We ran HSE06 on the barium uranium copper oxide Ba₂UCuO₆ in I4/m, No. 87 and found that its max. atomic spin moment m_s is 0.724 μ_B.
When Sn₂Ge₃Se₂Te₃ in Imm2, No. 44 is calculated with PBEsol, the formation energy is -0.20 eV atom⁻¹.